Simulation summary

According to MACE-MPA-0 (machine-learned potential), BaSrTiSnO₆ in Pmm2, orthorhombic has a lowest optical-branch frequency at the BZ center (negative for an imaginary mode) of 71.26 cm-1.